Q: What does PBEsol give for InAlN2 (space group R3m) (-1.5% biaxial strain in the (10-10) plane)?
A: The average volume per atom is 12.6 Å^3/atom.

Q: What does rVV10 give for Pt2TaS3Se3 (space group #156) (-2.4% uniaxial strain along [1-100])?
A: The average volume per atom is 21.1 Å^3/atom.

Q: What does r2SCAN give for the Zr-Cu-Pd-Al compound ZrCuPdAl (space group #216)?
A: The D_calc is 7.567 g/cm^3, the average nearest-neighbor distance is 2.739 Å, the lattice parameter a is 6.324 Å and the mean Cu-site bond distance (CN = 8) is 2.739 Å.

Q: What does PET-OMat-S (machine-learned potential) give for SnZnCu2SeTe3 (space group #8) (+1% biaxial strain in the (001) plane)?
A: The average volume per atom is 28.2 Å^3/atom.